First-principles data

When the monoclinic Cs4Pr6OsI13(10-1) surface (#12) is calculated with r2SCAN+rVV10, the surface energy is 0.23 J/m².
When SnTa$_{3}$S$_{6}$ (P6$_{3}$22, No. 182) is calculated with r2SCAN+rVV10, the magnetic moment is 0.00 μB per atom.
When the (211) surface of Pb2Os2O7 (Fd-3m) is calculated with r²SCAN, the ionization energy is 4.52 eV.
We ran r2SCAN+rVV10 on Ca$_{5}$Bi$_{3}$ (P6$_{3}$/mcm, No. 193) and found that its density is 5.36 g/cm³, its energy above competing phases is 11 meV/atom, its cohesive energy is 3.38 eV/atom and its states at Fermi level is 0.10 per eV per atom.
We ran r²SCAN on Lu2MgHfN4 (I4/mmm) and found that its magnetic moment is 0.00 μB per atom.
When Hf$_{3}$Sn (P6$_{3}$/mmc, No. 194) is calculated with PBEsol, the density is 12.98 g/cm³, the energy above competing phases is 12 meV/atom and the states at Fermi level is 0.70 per eV per atom.
We ran r2SCAN+rVV10 on SbO$_{2}$(OH)·H$_{2}$O (Pc, No. 7) and found that its density is 4.66 g/cm³, its energy above competing phases is -3 meV/atom and its cohesive energy is 3.91 eV/atom.
We ran r2SCAN+rVV10 on Na$_{2}$In$_{2}$SiSe$_{6}$ (Cc, No. 9) and found that its density is 4.20 g/cm³, its energy above competing phases is -12 meV/atom and its cohesive energy is 3.48 eV/atom.